the reaction TiBr4* + Si* → TiBr3* + SiBr* on Si-terminated C54-TiSi2(111) precovered with 8.8 Si per nm² (1.36 nm² cell) was studied in rev-vdW-DF2, where its dTS(Ti-Br), breaking bond equals 2.66 angstrom, its forming Br-Si bond distance at the TS equals 2.79 angstrom, its magnitude of the imaginary vibrational wavenumber at the saddle point, slab kept rigid equals 61 1/cm, its net Bader charge of the adsorbate at the transition state equals -0.24 e and its zero-point energy correction to the forward activation energy equals -0.01 eV. Within rev-vdW-DF2, the TiBr4 + AlH3 → AlH3Br + TiBr3 reaction with all species adsorbed on Al-terminated Al3Ti(110) (remark: the program warned about an electronic state) is found to have a dTS(Ti-Br), breaking bond of 3.24 angstrom, a forming Br-Al bond distance at the TS of 2.60 angstrom, a magnitude of the imaginary vibrational wavenumber at the saddle point, slab kept rigid of 44 1/cm, a net Bader charge of the adsorbate at the transition state of -2.70 e and a zero-point energy correction to the forward activation energy of -0.02 eV.